* BaB₂VO₆ in R3̄, rhombohedral, mercury replacing boron (Hg_{B}), 1 in 8: r²SCAN substitution energy 7.34 eV